Compound & Symmetry & System & Functional & Remark & Isotropic ¹⁷⁷Hf hyperfine coupling a [MHz] & Axial ¹⁷⁷Hf hyperfine coupling b (A∥ = a + 2b) [MHz] \\
\hline
HfO2 & Pca21 & Sc on Hf's site, charge 0, spin 1/2, about C1 symmetry, nucleus: Hf with 7 O at 2.03 to 2.25 Å, 2.25 Å from the atom with the most spin & HSE06 hybrid DFT & a lower, rearranged state exists; the electron may be partly the host's own; the isotropic part lacks core polarization & -14.8 & -0.70 \\